Relaxed structures from a DFT study of Ga at the coincidence interface of Mo(110) with N-terminated TiN(111)

They can include metastable forms and reference structures, such as a clean host or a free molecule. Learned potentials proposed many of the starting structures, and made any amorphous part.

A periodic cell (GaMo82N52Ti39), relaxed in r2SCAN with the first 40 atoms held:
174
Lattice="7.2762 2.5725 0 -1.819 12.8626 0 -0.2757 -3.5504 21.373" pbc="T T T"
Ti 0.015 -1.74 17.378
Ti 2.944 -1.738 17.407
Ti 1.447 0.794 17.412
Ti 4.363 0.821 17.388
Ti 2.827 3.326 17.446
Ti 5.783 3.336 17.439
Ti 4.052 11.103 17.44
Ti -0.108 3.313 17.484
Ti 4.223 5.902 17.507
Ti -0.28 8.522 17.497
Ti 1.272 5.947 17.57
Ti 2.655 8.497 17.606
Ti 5.615 8.504 17.551
N -0.018 -0.075 18.58
N 2.939 -0.001 18.638
N 1.364 2.379 18.619
N 4.292 2.438 18.578
N 1.493 -2.5 18.743
N 5.896 0.07 18.739
N 2.763 4.922 18.721
N 5.657 4.893 18.734
N -0.099 4.889 18.769
N 4.308 7.502 18.804
N 2.532 10.395 18.79
N 5.403 10.395 18.83
N 1.118 7.726 18.938
Mo 1.327 3.854 20.045
Mo 0.167 -1.526 20.117
Mo 2.932 -1.48 20.129
Mo 4.039 3.883 20.07
Mo 5.771 6.43 20.092
Mo 2.882 6.502 20.074
Mo -0.609 1.146 20.228
Mo 2.06 1.147 20.243
Mo 4.737 1.131 20.185
Mo -0.511 8.806 20.2
Mo 3.935 11.397 20.162
Mo 0.17 6.25 20.304
Mo 4.79 8.903 20.287
Mo 2.164 9.014 20.381
Mo 1.464 3.442 1.007
Mo 4.178 3.444 1.035
Mo 5.998 6.038 0.966
Mo 0.532 6.059 1.002
Mo 3.249 6.053 0.974
Mo 2.369 8.617 1.019
Mo 5.078 8.636 1.019
Mo 2.339 0.888 1.081
Mo 6.903 3.44 1.056
Mo -0.384 8.594 1.105
Mo -1.293 11.183 1.115
Mo 1.444 11.168 1.132
Mo 4.174 11.157 1.108
Mo 3.266 13.771 1.148
Mo 0.498 2.179 3.274
Mo 3.224 2.178 3.285
Mo 5.963 2.179 3.303
Mo -0.362 4.739 3.266
Mo 5.058 4.747 3.267
Mo 2.345 4.75 3.253
Mo 1.464 7.311 3.284
Mo 4.189 7.315 3.26
Mo 0.531 9.876 3.32
Mo 3.269 9.88 3.311
Mo 6.006 9.876 3.291
Mo -0.402 12.457 3.308
Mo 2.333 12.456 3.323
Mo 5.06 12.463 3.349
Mo 2.3 0.86 5.486
Mo 5.017 0.889 5.548
Mo 1.466 3.451 5.514
Mo 4.163 3.476 5.483
Mo 6.877 3.458 5.499
Mo 0.532 6.025 5.499
Mo 3.267 6.034 5.506
Mo 5.99 6.035 5.493
Mo -0.387 8.59 5.523
Mo 2.353 8.589 5.51
Mo 5.083 8.601 5.503
Mo 1.415 11.149 5.522
Mo -1.31 11.155 5.515
Mo 4.163 11.153 5.516
Mo 1.36 -0.43 7.732
Ga 3.207 2.081 7.713
Mo 0.48 2.179 7.736
Mo 5.952 2.15 7.71
Mo -0.322 4.782 7.711
Mo 2.399 4.771 7.729
Mo 5.109 4.758 7.739
Mo 1.489 7.333 7.736
Mo 4.225 7.338 7.731
Mo 2.305 12.377 7.733
Mo -1.256 7.308 7.759
Mo 0.501 9.849 7.771
Mo 3.261 9.863 7.767
Mo 5.018 12.428 7.761
Mo 4.594 0.836 9.988
Mo 2.833 3.373 10.031
Mo 2.676 8.443 10.044
Mo 5.576 8.439 10.046
Mo -0.216 8.454 10.035
Mo 4.184 11.044 10.034
Mo -1.596 11.059 10.02
Mo 1.283 11.052 10.03
Mo 1.602 0.765 10.051
Mo -0.125 3.321 10.063
Mo 5.886 3.312 10.084
Mo 1.219 5.879 10.057
Mo 4.189 5.882 10.075
N 0.109 -0.04 11.282
N 3.069 -0.047 11.271
N 1.39 2.541 11.306
N 4.357 2.549 11.292
N -0.212 5.066 11.35
N 2.732 5.074 11.333
N 5.698 5.103 11.333
N 1.232 7.608 11.347
N -0.196 10.19 11.316
N 2.704 10.182 11.321
N 5.606 10.171 11.337
N 4.143 12.8 11.28
N 4.143 7.621 11.356
Ti 1.534 -0.923 12.518
Ti 2.911 1.671 12.525
Ti 5.864 1.665 12.517
Ti 2.645 11.925 12.529
Ti -0.056 1.681 12.558
Ti 1.326 4.222 12.584
Ti 4.272 4.241 12.565
Ti -0.197 6.77 12.611
Ti 2.729 6.777 12.62
Ti 5.656 6.792 12.607
Ti -1.703 9.341 12.556
Ti 1.23 9.339 12.593
Ti 4.15 9.343 12.601
N 0.069 -1.792 13.726
N 1.466 0.787 13.716
N 4.408 0.788 13.714
N 5.785 3.361 13.729
N 1.183 11.064 13.75
N -0.114 3.367 13.784
N 2.834 3.361 13.755
N 1.275 5.929 13.812
N 4.214 5.931 13.803
N -0.233 8.486 13.794
N 2.692 8.484 13.811
N 5.618 8.497 13.817
N 4.116 11.06 13.771
Ti 0.013 -0.075 14.972
Ti 2.954 -0.084 14.978
Ti 5.879 -0.09 14.996
Ti 1.387 2.481 14.982
Ti 4.341 2.497 14.977
Ti 2.767 5.052 15.03
Ti 5.716 5.052 15.001
Ti -0.283 10.203 15.016
Ti 2.654 10.201 15.041
Ti -0.168 5.054 15.07
Ti 1.241 7.629 15.101
Ti 4.167 7.632 15.092
Ti 5.591 10.204 15.069
N 1.487 -0.924 16.182
N 4.421 -0.924 16.214
N -0.063 1.633 16.208
N 2.885 1.641 16.179
N 5.826 1.647 16.172
N 4.27 4.203 16.237
N -1.739 9.359 16.247
N 1.321 4.205 16.282
N -0.21 6.772 16.339
N 2.723 6.772 16.341
N 5.662 6.77 16.306
N 1.204 9.35 16.3
N 4.125 9.343 16.335

A periodic cell (GaMo82N52Ti39), relaxed in r2SCAN with the first 40 atoms held:
174
Lattice="7.2762 2.5725 0 -1.819 12.8626 0 -0.2757 -3.5504 21.373" pbc="T T T"
Ti 0.015 -1.74 17.378
Ti 2.944 -1.738 17.407
Ti 1.447 0.794 17.412
Ti 4.363 0.821 17.388
Ti 2.827 3.326 17.446
Ti 5.783 3.336 17.439
Ti 4.052 11.103 17.44
Ti -0.108 3.313 17.484
Ti 4.223 5.902 17.507
Ti -0.28 8.522 17.497
Ti 1.272 5.947 17.57
Ti 2.655 8.497 17.606
Ti 5.615 8.504 17.551
N -0.018 -0.075 18.58
N 2.939 -0.001 18.638
N 1.364 2.379 18.619
N 4.292 2.438 18.578
N 1.493 -2.5 18.743
N 5.896 0.07 18.739
N 2.763 4.922 18.721
N 5.657 4.893 18.734
N -0.099 4.889 18.769
N 4.308 7.502 18.804
N 2.532 10.395 18.79
N 5.403 10.395 18.83
N 1.118 7.726 18.938
Mo 1.327 3.854 20.045
Mo 0.167 -1.526 20.117
Mo 2.932 -1.48 20.129
Mo 4.039 3.883 20.07
Mo 5.771 6.43 20.092
Mo 2.882 6.502 20.074
Mo -0.609 1.146 20.228
Mo 2.06 1.147 20.243
Mo 4.737 1.131 20.185
Mo -0.511 8.806 20.2
Mo 3.935 11.397 20.162
Mo 0.17 6.25 20.304
Mo 4.79 8.903 20.287
Mo 2.164 9.014 20.381
Mo 1.476 3.444 1.006
Mo 4.187 3.446 1.037
Mo 6.912 3.443 1.049
Mo 6.007 6.033 0.973
Mo 0.539 6.056 1.009
Mo 3.262 6.057 0.966
Mo 2.375 8.62 1.021
Mo 5.089 8.637 1.014
Mo 2.35 0.887 1.086
Mo -0.37 8.591 1.1
Mo -1.28 11.185 1.119
Mo 1.453 11.163 1.123
Mo 4.187 11.161 1.113
Mo 3.276 13.773 1.149
Mo 0.523 2.18 3.278
Mo 3.244 2.182 3.293
Mo 5.982 2.18 3.295
Mo -0.347 4.748 3.255
Mo 2.374 4.745 3.268
Mo 5.077 4.754 3.267
Mo 1.486 7.313 3.276
Mo 4.208 7.317 3.263
Mo 0.54 9.889 3.332
Mo 3.287 9.881 3.306
Mo 6.023 9.879 3.298
Mo -0.38 12.462 3.308
Mo 2.353 12.457 3.32
Mo 5.091 12.454 3.331
Mo 2.355 0.885 5.51
Mo 1.466 3.473 5.487
Mo 4.22 3.457 5.514
Mo 6.92 3.475 5.491
Mo 0.563 6.035 5.501
Mo 3.288 6.034 5.504
Mo 6.022 6.039 5.503
Mo -0.35 8.588 5.514
Mo 2.374 8.594 5.509
Mo 5.109 8.598 5.503
Mo -1.317 11.178 5.547
Mo 1.449 11.157 5.518
Mo 4.179 11.154 5.521
Mo 3.239 13.718 5.49
Mo 1.428 -0.431 7.725
Ga 5.963 2.069 7.708
Mo 0.585 2.184 7.733
Mo 3.229 2.162 7.716
Mo -0.283 4.784 7.721
Mo 2.443 4.788 7.718
Mo 5.162 4.773 7.743
Mo 1.518 7.331 7.745
Mo 4.259 7.35 7.722
Mo 2.315 12.435 7.745
Mo 5.086 12.382 7.748
Mo -1.232 7.308 7.758
Mo 0.532 9.866 7.764
Mo 3.288 9.861 7.769
Mo 4.527 0.777 10.041
Mo 5.793 3.377 10.03
Mo 2.668 8.446 10.036
Mo 5.569 8.445 10.046
Mo -0.214 8.465 10.037
Mo 4.168 11.044 10.035
Mo -1.601 11.113 9.988
Mo 1.301 11.057 10.021
Mo 1.563 0.759 10.076
Mo -0.155 3.321 10.071
Mo 2.827 3.318 10.065
Mo 1.214 5.878 10.053
Mo 4.149 5.89 10.063
N 3.039 -0.05 11.287
N 0.034 -0.029 11.285
N 1.36 2.542 11.321
N 4.344 2.541 11.299
N 2.715 5.082 11.343
N 5.666 5.083 11.322
N 1.226 7.607 11.346
N 4.136 7.623 11.348
N -0.228 10.218 11.288
N 2.7 10.178 11.323
N 5.601 10.179 11.331
N 4.162 12.8 11.28
N -0.221 5.066 11.352
Ti 1.52 -0.916 12.522
Ti -0.07 1.673 12.544
Ti 2.88 1.68 12.542
Ti 5.848 1.654 12.518
Ti 2.635 11.927 12.524
Ti 1.306 4.236 12.589
Ti 4.257 4.232 12.573
Ti -0.208 6.775 12.611
Ti 2.721 6.781 12.61
Ti 5.649 6.779 12.61
Ti -1.714 9.343 12.557
Ti 1.216 9.345 12.579
Ti 4.145 9.342 12.604
N 0.061 -1.79 13.726
N 1.447 0.787 13.718
N 4.395 0.787 13.716
N 5.773 3.359 13.733
N 1.174 11.065 13.746
N -0.127 3.363 13.785
N 2.82 3.365 13.761
N 1.266 5.934 13.812
N 4.203 5.934 13.803
N -0.239 8.489 13.791
N 2.682 8.49 13.808
N 5.611 8.494 13.812
N 4.104 11.059 13.769
Ti 0.001 -0.074 14.972
Ti 2.948 -0.085 14.977
Ti 5.875 -0.088 14.993
Ti 1.375 2.48 14.981
Ti 4.332 2.497 14.983
Ti 2.759 5.055 15.033
Ti 5.704 5.054 15.003
Ti -0.291 10.201 15.016
Ti 2.648 10.199 15.044
Ti -0.178 5.054 15.07
Ti 1.235 7.631 15.094
Ti 4.161 7.635 15.093
Ti 5.586 10.207 15.066
N 1.482 -0.924 16.181
N 4.418 -0.924 16.212
N -0.069 1.633 16.209
N 2.878 1.64 16.181
N 5.82 1.646 16.173
N 4.266 4.204 16.238
N -1.743 9.359 16.247
N 1.315 4.205 16.282
N -0.212 6.772 16.338
N 2.719 6.774 16.341
N 5.658 6.771 16.306
N 4.122 9.345 16.334
N 1.2 9.351 16.297

A periodic cell (GaMo82N52Ti39), relaxed in r2SCAN with the first 40 atoms held:
174
Lattice="7.2762 2.5725 0 -1.819 12.8626 0 -0.2757 -3.5504 21.373" pbc="T T T"
Ti 0.015 -1.74 17.378
Ti 2.944 -1.738 17.407
Ti 1.447 0.794 17.412
Ti 4.363 0.821 17.388
Ti 2.827 3.326 17.446
Ti 5.783 3.336 17.439
Ti 4.052 11.103 17.44
Ti -0.108 3.313 17.484
Ti 4.223 5.902 17.507
Ti -0.28 8.522 17.497
Ti 1.272 5.947 17.57
Ti 2.655 8.497 17.606
Ti 5.615 8.504 17.551
N -0.018 -0.075 18.58
N 2.939 -0.001 18.638
N 1.364 2.379 18.619
N 4.292 2.438 18.578
N 1.493 -2.5 18.743
N 5.896 0.07 18.739
N 2.763 4.922 18.721
N 5.657 4.893 18.734
N -0.099 4.889 18.769
N 4.308 7.502 18.804
N 2.532 10.395 18.79
N 5.403 10.395 18.83
N 1.118 7.726 18.938
Mo 1.327 3.854 20.045
Mo 0.167 -1.526 20.117
Mo 2.932 -1.48 20.129
Mo 4.039 3.883 20.07
Mo 5.771 6.43 20.092
Mo 2.882 6.502 20.074
Mo -0.609 1.146 20.228
Mo 2.06 1.147 20.243
Mo 4.737 1.131 20.185
Mo -0.511 8.806 20.2
Mo 3.935 11.397 20.162
Mo 0.17 6.25 20.304
Mo 4.79 8.903 20.287
Mo 2.164 9.014 20.381
Mo 1.456 3.438 1.006
Mo 4.17 3.443 1.043
Mo 6.892 3.443 1.05
Mo 5.988 6.037 0.968
Mo 0.52 6.056 1.01
Mo 3.243 6.057 0.966
Mo 2.36 8.618 1.022
Mo 5.07 8.639 1.012
Mo 2.33 0.887 1.08
Mo -0.389 8.592 1.103
Mo -1.301 11.188 1.123
Mo 1.434 11.164 1.127
Mo 4.163 11.163 1.114
Mo 3.253 13.77 1.145
Mo 0.482 2.176 3.268
Mo 3.207 2.178 3.294
Mo 5.944 2.174 3.304
Mo -0.388 4.743 3.25
Mo 2.326 4.747 3.254
Mo 5.036 4.749 3.265
Mo 1.448 7.308 3.28
Mo 4.176 7.306 3.27
Mo 0.514 9.876 3.325
Mo 3.254 9.876 3.304
Mo 5.985 9.875 3.297
Mo -0.419 12.457 3.309
Mo 2.303 12.466 3.339
Mo 5.053 12.451 3.335
Mo 2.263 0.892 5.543
Mo 6.828 3.437 5.481
Mo 1.409 3.47 5.485
Mo 4.124 3.46 5.487
Mo 0.512 6.026 5.5
Mo 3.235 6.025 5.498
Mo 5.988 6.014 5.517
Mo -0.407 8.585 5.522
Mo 2.327 8.593 5.51
Mo 5.052 8.592 5.5
Mo -1.343 11.149 5.517
Mo 1.402 11.149 5.517
Mo 4.128 11.157 5.525
Mo 3.21 13.728 5.515
Mo 1.351 -0.487 7.712
Ga 0.457 2.102 7.723
Mo 5.874 2.145 7.72
Mo 3.212 2.156 7.706
Mo -0.372 4.769 7.719
Mo 2.346 4.753 7.737
Mo 5 4.763 7.746
Mo -1.285 7.312 7.75
Mo 1.456 7.321 7.741
Mo 4.186 7.339 7.719
Mo 0.475 9.85 7.771
Mo 3.239 9.862 7.767
Mo 2.239 12.418 7.754
Mo 4.992 12.412 7.768
Mo 1.653 0.823 10
Mo 4.571 0.766 10.038
Mo -0.116 3.356 10.039
Mo -0.21 8.444 10.04
Mo 2.678 8.437 10.041
Mo 4.183 11.033 10.031
Mo -1.605 11.054 10.023
Mo 1.302 11.053 10.031
Mo 2.926 3.297 10.089
Mo 5.923 3.323 10.066
Mo 1.262 5.87 10.073
Mo 4.212 5.886 10.069
Mo 5.581 8.437 10.05
N 3.038 -0.055 11.282
N 0.13 -0.039 11.271
N 1.405 2.546 11.305
N 4.433 2.539 11.291
N -0.196 5.059 11.342
N 2.761 5.09 11.347
N 5.721 5.103 11.319
N -0.193 10.191 11.311
N 2.709 10.171 11.328
N 5.611 10.169 11.34
N 4.178 12.777 11.302
N 1.237 7.607 11.355
N 4.15 7.623 11.354
Ti 1.539 -0.921 12.514
Ti -0.027 1.673 12.54
Ti 2.923 1.681 12.527
Ti 5.876 1.656 12.522
Ti 2.659 11.918 12.53
Ti 1.338 4.233 12.584
Ti 4.283 4.248 12.574
Ti -0.192 6.767 12.623
Ti 2.735 6.786 12.614
Ti 5.674 6.781 12.598
Ti -1.69 9.335 12.569
Ti 1.233 9.339 12.592
Ti 4.16 9.338 12.604
N 0.08 -1.794 13.73
N 1.476 0.787 13.716
N 4.413 0.785 13.714
N 5.803 3.361 13.728
N 1.193 11.063 13.75
N -0.103 3.364 13.779
N 2.846 3.362 13.752
N 1.285 5.927 13.813
N 4.226 5.936 13.803
N -0.225 8.481 13.797
N 2.698 8.487 13.816
N 5.626 8.492 13.817
N 4.12 11.056 13.775
Ti 0.019 -0.077 14.974
Ti 2.958 -0.086 14.98
Ti 5.884 -0.088 14.994
Ti 1.396 2.482 14.979
Ti 4.352 2.498 14.978
Ti 2.778 5.05 15.029
Ti 5.727 5.051 15.003
Ti -0.279 10.202 15.017
Ti 2.66 10.196 15.048
Ti -0.163 5.051 15.069
Ti 1.246 7.626 15.099
Ti 4.177 7.632 15.092
Ti 5.595 10.203 15.072
N 1.491 -0.924 16.184
N 4.424 -0.924 16.213
N -0.056 1.633 16.206
N 2.889 1.641 16.179
N 5.83 1.647 16.174
N 4.276 4.204 16.238
N -1.737 9.358 16.249
N 1.325 4.205 16.281
N -0.207 6.77 16.339
N 2.726 6.772 16.341
N 5.666 6.769 16.306
N 1.206 9.348 16.301
N 4.127 9.343 16.336

A periodic cell (GaMo82N52Ti39), relaxed in r2SCAN with the first 40 atoms held:
174
Lattice="7.2762 2.5725 0 -1.819 12.8626 0 -0.2757 -3.5504 21.373" pbc="T T T"
Ti 0.015 -1.74 17.378
Ti 2.944 -1.738 17.407
Ti 1.447 0.794 17.412
Ti 4.363 0.821 17.388
Ti 2.827 3.326 17.446
Ti 5.783 3.336 17.439
Ti 4.052 11.103 17.44
Ti -0.108 3.313 17.484
Ti 4.223 5.902 17.507
Ti -0.28 8.522 17.497
Ti 1.272 5.947 17.57
Ti 2.655 8.497 17.606
Ti 5.615 8.504 17.551
N -0.018 -0.075 18.58
N 2.939 -0.001 18.638
N 1.364 2.379 18.619
N 4.292 2.438 18.578
N 1.493 -2.5 18.743
N 5.896 0.07 18.739
N 2.763 4.922 18.721
N 5.657 4.893 18.734
N -0.099 4.889 18.769
N 4.308 7.502 18.804
N 2.532 10.395 18.79
N 5.403 10.395 18.83
N 1.118 7.726 18.938
Mo 1.327 3.854 20.045
Mo 0.167 -1.526 20.117
Mo 2.932 -1.48 20.129
Mo 4.039 3.883 20.07
Mo 5.771 6.43 20.092
Mo 2.882 6.502 20.074
Mo -0.609 1.146 20.228
Mo 2.06 1.147 20.243
Mo 4.737 1.131 20.185
Mo -0.511 8.806 20.2
Mo 3.935 11.397 20.162
Mo 0.17 6.25 20.304
Mo 4.79 8.903 20.287
Mo 2.164 9.014 20.381
Mo 1.476 3.44 1.012
Mo 4.191 3.448 1.034
Mo 6.912 3.445 1.048
Mo 6.007 6.038 0.966
Mo 0.539 6.057 1.003
Mo 3.26 6.055 0.972
Mo 2.377 8.618 1.017
Mo 5.086 8.64 1.018
Mo 2.349 0.89 1.081
Mo -0.37 8.595 1.105
Mo -1.279 11.187 1.12
Mo 1.455 11.166 1.127
Mo 4.184 11.159 1.106
Mo 3.276 13.772 1.153
Mo 0.519 2.185 3.277
Mo 3.249 2.181 3.294
Mo 5.984 2.184 3.303
Mo -0.348 4.75 3.255
Mo 5.087 4.745 3.281
Mo 2.37 4.754 3.253
Mo 1.485 7.316 3.281
Mo 4.21 7.322 3.255
Mo 0.554 9.878 3.316
Mo 3.279 9.891 3.318
Mo 6.021 9.882 3.294
Mo -0.383 12.463 3.301
Mo 2.358 12.462 3.323
Mo 5.092 12.452 3.328
Mo 2.369 0.899 5.492
Mo 1.466 3.472 5.491
Mo 4.191 3.479 5.481
Mo 6.943 3.45 5.535
Mo 0.563 6.034 5.498
Mo 3.291 6.04 5.503
Mo 6.014 6.039 5.501
Mo -0.357 8.59 5.522
Mo 2.385 8.594 5.501
Mo 5.107 8.601 5.499
Mo -1.304 11.146 5.493
Mo 1.42 11.174 5.546
Mo 4.184 11.162 5.522
Mo 3.264 13.74 5.516
Ga 1.402 -0.49 7.714
Mo 3.256 2.148 7.698
Mo 5.916 2.147 7.712
Mo -0.283 4.793 7.709
Mo 2.446 4.791 7.719
Mo 5.147 4.779 7.74
Mo 1.519 7.33 7.741
Mo 4.256 7.352 7.728
Mo 2.329 12.421 7.747
Mo 0.567 2.204 7.751
Mo -1.23 7.312 7.762
Mo 0.568 9.823 7.76
Mo 3.299 9.878 7.764
Mo 5.062 12.449 7.76
Mo 1.541 0.799 10.047
Mo 4.549 0.786 10.047
Mo 5.562 8.442 10.038
Mo -0.222 8.465 10.04
Mo 2.67 8.453 10.04
Mo 4.187 11.043 10.028
Mo -1.652 11.066 10.031
Mo 1.29 11.081 10.001
Mo -0.163 3.318 10.067
Mo 2.821 3.32 10.058
Mo 5.838 3.316 10.082
Mo 1.208 5.877 10.053
Mo 4.156 5.887 10.062
N 0.061 -0.041 11.295
N 3.022 -0.048 11.282
N 1.356 2.526 11.31
N 4.333 2.545 11.302
N -0.225 5.069 11.348
N 2.716 5.082 11.342
N 5.664 5.102 11.334
N 1.225 7.609 11.342
N -0.205 10.209 11.302
N 2.68 10.201 11.301
N 5.603 10.173 11.333
N 4.152 12.789 11.302
N 4.134 7.621 11.351
Ti 1.517 -0.927 12.521
Ti 2.881 1.67 12.514
Ti 5.838 1.666 12.527
Ti -1.71 9.346 12.549
Ti 2.635 11.93 12.542
Ti -0.074 1.674 12.56
Ti 1.313 4.22 12.588
Ti 4.251 4.246 12.574
Ti -0.206 6.773 12.615
Ti 2.717 6.785 12.612
Ti 5.646 6.789 12.604
Ti 1.219 9.342 12.586
Ti 4.14 9.348 12.594
N 0.059 -1.792 13.73
N 1.449 0.786 13.718
N 4.392 0.789 13.716
N 5.771 3.361 13.735
N 1.175 11.067 13.748
N -0.127 3.366 13.784
N 2.819 3.361 13.76
N 1.266 5.929 13.808
N 4.202 5.936 13.804
N -0.242 8.487 13.791
N 2.684 8.49 13.809
N 5.609 8.499 13.812
N 4.106 11.06 13.77
Ti 0.002 -0.074 14.977
Ti 2.945 -0.083 14.98
Ti 5.877 -0.092 14.997
Ti 1.375 2.482 14.982
Ti 4.33 2.496 14.98
Ti 2.757 5.058 15.035
Ti 5.704 5.055 15.004
Ti -0.286 10.201 15.016
Ti 2.646 10.199 15.043
Ti -0.177 5.054 15.07
Ti 1.236 7.632 15.097
Ti 4.16 7.634 15.087
Ti 5.584 10.204 15.069
N 1.482 -0.924 16.182
N 4.417 -0.924 16.213
N -0.069 1.633 16.209
N 2.877 1.64 16.181
N 5.819 1.646 16.174
N 4.264 4.204 16.238
N -1.741 9.358 16.247
N 1.316 4.207 16.282
N -0.212 6.773 16.337
N 2.72 6.774 16.342
N 5.657 6.772 16.306
N 1.201 9.35 16.3
N 4.121 9.345 16.334

A periodic cell (GaMo82N52Ti39), relaxed in r2SCAN with the first 40 atoms held:
174
Lattice="7.2762 2.5725 0 -1.819 12.8626 0 -0.2757 -3.5504 21.373" pbc="T T T"
Ti 0.015 -1.74 17.378
Ti 2.944 -1.738 17.407
Ti 1.447 0.794 17.412
Ti 4.363 0.821 17.388
Ti 2.827 3.326 17.446
Ti 5.783 3.336 17.439
Ti 4.052 11.103 17.44
Ti -0.108 3.313 17.484
Ti 4.223 5.902 17.507
Ti -0.28 8.522 17.497
Ti 1.272 5.947 17.57
Ti 2.655 8.497 17.606
Ti 5.615 8.504 17.551
N -0.018 -0.075 18.58
N 2.939 -0.001 18.638
N 1.364 2.379 18.619
N 4.292 2.438 18.578
N 1.493 -2.5 18.743
N 5.896 0.07 18.739
N 2.763 4.922 18.721
N 5.657 4.893 18.734
N -0.099 4.889 18.769
N 4.308 7.502 18.804
N 2.532 10.395 18.79
N 5.403 10.395 18.83
N 1.118 7.726 18.938
Mo 1.327 3.854 20.045
Mo 0.167 -1.526 20.117
Mo 2.932 -1.48 20.129
Mo 4.039 3.883 20.07
Mo 5.771 6.43 20.092
Mo 2.882 6.502 20.074
Mo -0.609 1.146 20.228
Mo 2.06 1.147 20.243
Mo 4.737 1.131 20.185
Mo -0.511 8.806 20.2
Mo 3.935 11.397 20.162
Mo 0.17 6.25 20.304
Mo 4.79 8.903 20.287
Mo 2.164 9.014 20.381
Mo 1.473 3.442 1.006
Mo 4.188 3.443 1.04
Mo 6.911 3.444 1.046
Mo 6.005 6.035 0.971
Mo 0.535 6.059 1.007
Mo 3.258 6.055 0.967
Mo 2.375 8.622 1.022
Mo 5.085 8.637 1.012
Mo 2.346 0.889 1.08
Mo -0.372 8.591 1.098
Mo -1.282 11.186 1.125
Mo 1.453 11.168 1.129
Mo 4.185 11.16 1.109
Mo 3.274 13.773 1.15
Mo -0.351 4.752 3.248
Mo 0.526 2.174 3.29
Mo 3.238 2.183 3.291
Mo 5.982 2.181 3.301
Mo 2.364 4.753 3.254
Mo 5.078 4.753 3.266
Mo 1.48 7.317 3.279
Mo 4.205 7.322 3.259
Mo 0.55 9.877 3.315
Mo 3.289 9.881 3.303
Mo 6.013 9.89 3.306
Mo -0.386 12.465 3.312
Mo 2.349 12.46 3.317
Mo 5.096 12.457 3.332
Mo 2.375 0.867 5.543
Mo 1.452 3.472 5.486
Mo 4.18 3.471 5.484
Mo 6.903 3.468 5.5
Mo 0.558 6.031 5.496
Mo 3.285 6.037 5.502
Mo 6.008 6.039 5.496
Mo -0.358 8.595 5.522
Mo 2.376 8.593 5.51
Mo 5.111 8.599 5.494
Mo 1.425 11.145 5.499
Mo -1.292 11.163 5.519
Mo 4.157 11.171 5.546
Mo 3.268 13.749 5.487
Mo 1.336 -0.429 7.74
Mo 5.913 2.109 7.704
Mo 0.548 2.185 7.732
Mo 3.217 2.174 7.716
Mo -0.29 4.791 7.712
Mo 2.438 4.79 7.717
Mo 5.149 4.779 7.734
Mo 1.515 7.337 7.745
Mo 4.257 7.345 7.724
Ga 2.308 12.392 7.724
Mo -1.217 7.32 7.76
Mo 3.326 9.836 7.765
Mo 0.548 9.894 7.767
Mo 5.071 12.415 7.766
Mo 4.541 0.801 10.047
Mo 1.212 5.875 10.049
Mo 5.569 8.44 10.044
Mo -0.207 8.457 10.037
Mo 2.665 8.451 10.042
Mo 4.178 11.045 10.021
Mo -1.594 11.07 10.023
Mo 1.253 11.06 10.03
Mo 1.572 0.773 10.077
Mo -0.17 3.317 10.06
Mo 2.829 3.3 10.072
Mo 5.846 3.319 10.059
Mo 4.149 5.886 10.062
N 3.036 -0.057 11.287
N 0.054 -0.042 11.291
N 1.35 2.55 11.318
N 4.35 2.535 11.296
N 2.714 5.084 11.345
N 5.665 5.096 11.328
N 1.229 7.604 11.344
N 4.136 7.622 11.349
N -0.201 10.196 11.322
N 2.699 10.188 11.319
N 5.591 10.187 11.317
N 4.163 12.788 11.287
N -0.219 5.065 11.351
Ti 1.514 -0.915 12.527
Ti 2.881 1.68 12.537
Ti 5.83 1.651 12.493
Ti 2.641 11.921 12.527
Ti -0.07 1.68 12.555
Ti 1.308 4.237 12.588
Ti 4.257 4.234 12.571
Ti -0.208 6.777 12.609
Ti 2.721 6.784 12.615
Ti 5.648 6.789 12.605
Ti -1.713 9.347 12.571
Ti 1.226 9.347 12.578
Ti 4.148 9.341 12.604
N 0.062 -1.788 13.727
N 1.449 0.787 13.72
N 4.395 0.786 13.715
N 5.774 3.358 13.735
N -0.127 3.366 13.785
N 2.821 3.363 13.759
N 1.266 5.935 13.811
N 4.205 5.931 13.8
N -0.237 8.489 13.793
N 2.684 8.489 13.81
N 5.613 8.498 13.815
N 1.177 11.065 13.751
N 4.107 11.06 13.771
Ti 0.004 -0.076 14.977
Ti 2.948 -0.084 14.982
Ti 5.877 -0.088 14.996
Ti 1.375 2.482 14.983
Ti 4.334 2.497 14.981
Ti 2.76 5.052 15.032
Ti 5.705 5.06 15.009
Ti -0.282 10.196 15.026
Ti 2.654 10.199 15.044
Ti -0.177 5.053 15.067
Ti 1.236 7.628 15.098
Ti 4.163 7.634 15.091
Ti 5.585 10.205 15.068
N 1.483 -0.924 16.182
N 4.418 -0.924 16.213
N -0.069 1.632 16.208
N 2.879 1.641 16.181
N 5.82 1.646 16.174
N 4.266 4.204 16.238
N -1.741 9.358 16.249
N 1.316 4.207 16.282
N -0.212 6.772 16.338
N 2.72 6.773 16.34
N 5.659 6.772 16.307
N 1.205 9.349 16.301
N 4.123 9.343 16.336
